Computed values

| Formula | Space group | Case | Method | Remark | Highest phonon wavenumber at q = 0 (without LO–TO splitting) [1/cm] |
|---|---|---|---|---|---|
| Cs2MgCoAg2S4 | C222, no. 21 | - | SevenNet-0+D3(BJ) (machine-learned potential) | without LO-TO splitting | 306 |
| FePtPdMn | I-4m2, no. 119 | - | SevenNet-l3i5 (machine-learned potential) | not the ground state; without LO-TO splitting | 233 |
| In4GaN4As | I-4m2, no. 119 | - | MACE-MPA-0 (machine-learned potential) | without LO-TO splitting | 532 |
| Pt4CoCu5 | C2/m | - | EAM (force field) | without LO-TO splitting | 254 |
| Nb6NiAu | Pm-3, no. 200 | - | GGA-PBEsol | without LO-TO splitting | 257 |
| MoPd7 | I4/mmm, no. 139 | - | HSE | without LO-TO splitting | 221 |
| GaBN2 | P-4m2, no. 115 | - | PET-MAD-S 1.6+D3(BJ) (machine-learned potential) | without LO-TO splitting | 961 |
| C4H6O2Te2 | P-1, no. 2 | - | rVV10 | without LO-TO splitting | 3064 |
| RhNiTi2Al4 | Imm2, no. 44 | - | SevenNet-0 (machine-learned potential) | doubtful: it relaxed to a cell whose proportions differ from the given one's by over 8%; without LO-TO splitting | 366 |
| AlGaN2 | R-3m, no. 166 | - | SevenNet-0 (machine-learned potential) | without LO-TO splitting | 728 |
| Sc6ZrTiO2 | Cm, no. 8 | - | GGA-PBEsol | without LO-TO splitting | 481 |
| LaCuGa | P63/mmc, no. 194 | - | r²SCAN | doubtful: it relaxed to a cell whose proportions differ from the given one's by over 8%; without LO-TO splitting | 191 |
| Ni2Ag3 | I4/mmm, no. 139 | - | GGA-PBEsol | without LO-TO splitting | 247 |
| HfMoSi | P-62m, no. 189 | - | PET-OMat-S (machine-learned potential) | without LO-TO splitting | 404 |
| GdBi2O4Cl | P4/mmm, no. 123 | biaxially strained by -2% in the (001) plane | MACE-MPA-0 (machine-learned potential) | without LO-TO splitting | 532 |
| LiGaSTe | Cc, no. 9 | - | PET-MAD-S 1.6 (machine-learned potential) | without LO-TO splitting | 376 |